First-principles data

With RPBE on rescaled r²SCAN geometries, we obtain for He trapped at a vacancy of Si in VSi2 (P6222) (He next to 7 Si and 5 V, including the vacancy's formation, He taken from He gas, removed Si referred to the pure element) (remark: not checked against measurements) a solution energy E<sub>sol</sub> excluding zero-point energy of 4.15 eV and an impurity solution energy after r2SCAN zero-point correction of 4.23 eV.
With r2SCAN meta-GGA, we obtain for W-site Ga in amorphous W<sub>64</sub>B<sub>20</sub>N<sub>16</sub> (mean over sites) (remark: a learned potential made the glass) an atoms-in-molecules (AIM) charge on Ga of 0.31 e, a V<sub>Bader</sub>(Ga) of 12.0 Å3, a m_Ga of 0 μ_B and a minimum interatomic distance to Ga of 2.27 Å.
With RPBE//rev-vdW-DF2, we obtain for HCHO* → CH<sub>2</sub>* + O* on Rh(111) precovered with 9.9 CO/nm² (1.01 nm² cell) (remark: the reactant is unbound in this method, so this means little) an E<sub>a</sub> from the adsorbed reactant of 1.78 eV.
Calculations on Sn at the Zn position in cubic ZnSe (net spin 0 μB at charge +2 and 1 μB at charge +1) with r²SCAN + one-dimensional multiphonon theory with HSE06 coupling (remark: from an extrapolated curve; other routes probably dominate; such values missed their lab check badly, and real capture can be far faster) yield a direct nonradiative multiphonon electron capture cross section at T = 300 K, initial charge state +2 of 3.8e-15 cm².
With r²SCAN with half a core hole, we obtain for an O atom (neighbours Ga at 1.87 Å (which has 4 O), Ga at 1.87 Å (4 O), Zn at 1.97 Å (4 O); 2.53 Å from the defect) at an O vacancy (charge 0; the missing O was bonded to 2 Ga and 1 Zn; nearest metals Ga at 1.4 Å, Ga at 1.6 Å, Zn at 2.3 Å, Ga at 2.8 Å and Ga at 3.2 Å) in a-Ga-Zn-O (cation ratio Ga:Zn = 5:1) (remark: such values missed their lab check; a learned potential made the glass) an O K-edge absorption onset shift relative to the same atom without the defect of 0.09 eV and a shift of the intensity-weighted mean energy of the O K-edge absorption vs. the same atom with the defect absent of -0.31 eV.
With r2SCAN meta-GGA, we obtain for polar orthorhombic (Pca21) HfO2 with Y on 12.5% of the cation sites and compensating vacancies on 3.12% of the O sites, with the dopants filling adjacent cation planes in turn, normal to the polar phase's c axis (stress-free, Hf28Y4O62 cell, uniform polarization reversal through the tetragonal structure) (remark: a more distorted form of the stress-free polar phase is lower) a ferroelectric polarization P<sub>s</sub> along c, half of the total reversal 2P_s of 39.9 μC cm⁻².
With rev-vdW-DF2, we obtain for Pd_Ni in the outermost plane of the ferromagnetic Ni(111) surface (remark: this method missed its lab check on pure metals) an E<sub>f</sub>(Pd_Ni) vs. solid Pd and FM bulk Ni of -0.23 eV and a ΔE<sub>seg</sub> (this site minus the equivalent site at 4.0 Å depth) of -0.49 eV.
With HSE06 ΔSCF on r²SCAN geometries, we obtain for a H interstitial defect next to the Zr vacancy in zircon-type ZrSiO<sub>4</sub> (charge -3, atom: O with 1 H at 0.98 Å, 1 Si at 1.64 Å and 1 Zr at 2.27 Å, 1.0 Å from the defect) (remark: such values missed their lab check) an O 1s binding energy shift with respect to the pristine bulk of 1.01 eV.